Within r2SCAN meta-GGA, AgIn2S3Br (Imm2, No. 44) is found to have a calculated density of 5.05 g cm⁻³, a decomposition energy ΔEd (compound minus competing phases) of 0 meV/atom and a cohesive energy per atom of 3.26 eV per atom.